{"compound": "B2H2In2O18P4Rb2", "space_group": "P-1", "method": "r2SCAN", "volume [Å^3/atom]": 12.4}
{"compound": "stannite Cu2GeHgTe4", "space_group": "I-42m", "method": "r2SCAN+rVV10", "G [GPa]": 22, "Young's modulus [GPa]": 59}
{"compound": "Li3YPt2", "space_group": "P-3m1", "system": "(0001) surface", "method": "r2SCAN", "surface energy γ [J/m2]": 0.74}
{"compound": "Al4Bi2Ge2Mn13O28", "space_group": "C2/m", "method": "r2SCAN+U", "density ρ [g/cm³]": 5.16, "E_compound − E_competing phases [meV/atom]": 69}
{"compound": "Sn2P2Se6 (tin selenohypodiphosphate)", "space_group": "P2_1/c", "expt.": "band gap 1.73 eV (single crystal)", "method": "r2SCAN+rVV10", "computed energy gap [eV]": 1.36}
{"compound": "Zn2InPN4", "space_group": "Pmn21", "system": "(110) surface", "method": "r2SCAN", "surface energy γ [J/m2]": 1.44}
{"compound": "thallium molybdenum selenide (TlMo3Se3)", "space_group": "P6_3/m", "system": "(12-30) slab", "method": "r2SCAN", "surface energy γ [J/m2]": 0.18}
{"compound": "vanadium manganese boride (VMn2B4)", "space_group": "Immm", "method": "r2SCAN", "lowest E_f (antisite pair) [eV]": 1.48}
{"compound": "CaFeO3 (calcium ferrate(IV))", "space_group": "Pnma", "method": "r2SCAN, for its lowest face", "specific surface energy [J/m2]": 0.98, "electron work function [eV]": 5.82}
{"compound": "strontium silicide (Sr3Si4)", "space_group": "Immm", "method": "r2SCAN", "G [GPa]": 37, "Young's modulus [GPa]": 90}
{"compound": "IrBe4Al intermetallic", "space_group": "F-43m", "system": "(111) slab", "method": "r2SCAN", "surface energy γ [J/m2]": 2.32}
{"compound": "Hf2Co3Ni4 intermetallic", "space_group": "C2/m", "system": "(001) slab", "method": "r2SCAN", "DFT-r2SCAN adsorption energy of atomic fluorine [eV]": -1.504}
{"compound": "HfZrSb", "space_group": "Pnma", "system": "(101) surface", "method": "r2SCAN", "work function φ [eV]": 3.78}
{"compound": "MnCo7 intermetallic", "space_group": "Fm-3m", "method": "r2SCAN", "maximum on-site magnetic moment [μB]": 3.31, "magnetization [T]": 2.07, "spin polarization ratio at the Fermi energy (absolute value) [%]": 56, "lowest energy among non-FM spin configurations, referenced to FM [meV per magnetic atom]": 125}
{"compound": "Sc4TiN4", "space_group": "R-3m", "method": "r2SCAN", "bulk modulus K [GPa]": 162}
{"compound": "Rb2Pb2Se3", "space_group": "C2/c", "system": "(010) surface", "method": "the study of adsorption in HSE06 (starting from r2SCAN+rVV10's structures)", "adsorption energy E_ads of H at the HSE06 level [eV]": 1.05}